According to one-shot HSE06 on r2SCAN+rVV10 orbitals and geometries, a free-standing (100) film of 6 cation layers cut from antipolar orthorhombic (Pbca) ZrO2 (indexed on a 10.1 × 5.3 × 5.1 Å cell, at -3% biaxial strain, bare) (remark: not checked against measurements) has a surface energy (mean of both faces, relative to the equally strained crystal) of 1.8 J/m², an energy relative to the bulk monoclinic (P21/c) phase without strain of 595.4 meV per cation and an energy of the equally strained crystal that it was cut from relative to the bulk monoclinic (P21/c) phase without strain of 128.6 meV per cation.
At the r2SCAN+rVV10 level, a free-standing (101) slab of polar orthorhombic (Pca21) HfO2 with 8 cation layers (polar axis c, in-plane lattice relaxed, with areas as cut, with 1 × (OH⁻ added on the positive face and H⁺ added on the negative face) per 36 Å² cell) (remark: not checked against measurements) shows a surface energy (mean of both faces, relative to the crystal and free H2O at 0 K) of 1.5 J/m², an energy relative to the bulk monoclinic (P21/c) phase and free H2O at 0 K of 460.4 meV per cation and an energy of the crystal that it was cut from relative to the bulk monoclinic (P21/c) phase of 44.8 meV per cation.
At the PBEsol on r2SCAN+rVV10 geometries level, a free-standing (110) film of 12 cation layers cut from monoclinic (P21/c) Hf0.5Zr0.5O2 (Hf and Zr in alternate planes, bare) (remark: not checked against measurements) shows a surface energy (mean of both faces) of 1.5 J/m², an energy relative to the bulk monoclinic (P21/c) phase of 288.8 meV per cation, an energy of the crystal that it was cut from relative to the bulk monoclinic (P21/c) phase of 0.1 meV per cation and a magnitude of the difference between its faces' vacuum levels of 0.10 eV.